First-principles data

| formula | symmetry | theory | shortest Si–neighbor distance in the first coordination shell [Å] | maximum first-shell bond length around silicon [Å] |
|---|---|---|---|---|
| Mg2GeSiN4 | P21 | PBEsol | 1.748 | 1.767 |